Simulation summary

We ran rev-vdW-DF2 on the band of the Si-O stretch of O bonded to Hf and Si (mixed with the Si-O stretch of OH bonded to Si; the lower in wavenumber of 2 such; 4 modes per cell) at the reacting site after the step O-H* + (O)2Hf(C5H5)(NMe2)* → (O)3Hf(C5H5)* + HNMe2 (earlier: HfCp(NMe2)3 binds at O-H and loses NMe2 as HNMe2, then the grafted group loses NMe2 as HNMe2 to another O-H) on a-SiO2 (4.1 OH/nm²) (cell area 1.5 nm²) (remark: not checked against measurements; one small patch, and a learned potential made the glass; the product may have lower forms) and found that its infrared intensity (per cell, field normal to the surface) is 94 km/mol.
When the reaction Cd* + 2 F* + 2 NH3(g) → Cd vacancy + CdF2(NH3)2(g) at a top Cd atom (originally bonded to 7 F) on CdF2 (111) surface (1.50 nm² surface cell) is calculated with rev-vdW-DF2//r²SCAN+rVV10 (remark: not checked against measurements), the overall reaction energy per atom removed is 2.41 eV.